Calculated properties

GW (G0W0 from PBE) gives indium gallium aluminum arsenide (InGaAlAs$_3$) [P3m1] (+5.4% shear, axes [0001] and [11$\bar{2}$0]) a calculated band gap of 0.54 eV.
PBE gives IPb$_2$Sb [P3m1] a lowest optical phonon at the zone centre (negative if imaginary) of 41.53 cm⁻¹.
PBE+D3(BJ) predicts that tantalum tungsten molybdenum selenide (Ta$_2$WMoSe$_8$) [P3m1] ((0001) biaxial strain, ε = +1.5%) has a lattice constant a of 3.404 Å, a lattice constant c of 25.25 Å, a density of 8.348 g/cm³, a mean distance to the nearest neighbour of 2.574 Å, a shortest distance from Ta to its first shell of neighbours of 2.590 Å and a longest distance from Ta to its first shell of neighbours of 2.593 Å.
PET-MAD-S 1.6 (machine-learned potential) predicts that GeBi2SeTe3 [R3m] (remark: doubtful: it includes the strain energy of another functional's geometry) has a formation energy of -0.22 eV/atom.
PBEsol predicts that magnesium zinc telluride (MgZnTe$_2$) [R3m] has a lowest optical phonon at the zone centre (negative if imaginary) of 39.19 cm⁻¹.
PBEsol predicts that the Ta-Ga-Al compound Ta$_2$GaAl [Pmmm] has a density of states within about 0.2 eV of the Fermi level of 0.387 states/eV per atom and a mean Fermi velocity of 5.684 10⁵ m/s.
PBEsol gives a two-dimensional (2D) nanosheet of BrGe$_2$P (in-plane strain: -1%, biaxial) a calculated smallest direct gap of 1.151 eV.
PBE+D2 predicts that hexagonal close-packed tin has a density of states within about 0.2 eV of the Fermi level of 0.557 states/eV per atom and an energy relative to the β-tin structure of 37.22 meV/atom.